DFT results

Ti2Ge (P4/nmm), (100) facet, 11.0 Å slab
functional: HSE06 hybrid DFT
DOS near E_F (about ±0.2 eV): 0.893 states/eV per atom